DFT results

- sodium calcium gallium nitride NaCaGaN2 in P2/m: HSE calculated band gap 1.59 eV
- ordered ZrBr1.5Cl0.5 in P21/m: r2SCAN+rVV10 calculated band gap 0.61 eV
- Cl7GaTe in P3: HSE calculated band gap 3.94 eV
- strontium lanthanum gallium oxide SrLa2Ga2O7 in I4/mmm: DD-r2SCANH with spin-orbit coupling calculated band gap 5.55 eV
- calcium manganese bromide CaMnBr4 in Fdd2: r2SCAN+U+rVV10 calculated band gap 3.96 eV
- YCuOSe in R-3m: an optimally tuned hybrid with spin-orbit coupling calculated band gap 2.17 eV; vs lab value: YCuOSe (P4/nmm): optical gap 2.58 eV (polycrystal, bulk sample)
- ordered Cs0.5Rb0.5PaSe3 in Fm-3m: r2SCANh calculated band gap 1.57 eV
- thallium(I) dihydrogen phosphate in P1: HSE calculated band gap 5.27 eV
- Br12Hg5Te2 in P1: HSE calculated band gap 2.34 eV
- Ge2Na6O7 in C2: r²SCAN calculated band gap 3.53 eV
- sodium cadmium oxide Na2CdO2 in Iba2: DD-r2SCANH with spin-orbit coupling calculated band gap 3.42 eV
- AlCuGe2N4 in Pc: r²SCAN calculated band gap 1.18 eV
- NaTiSi2O6 in C2/c: r2SCAN+U calculated band gap 1.89 eV
- BaCuSbSe3 in Cmcm: HSE calculated band gap 1.05 eV
- terbium orthoniobate in C2/m: HSE (remark: 4f levels left out) calculated band gap 4.94 eV
- lithium neodymium silicide Li2NdSi2 in P4/mmm: GGA-PBE (remark: 4f levels left out) calculated band gap 0.00 eV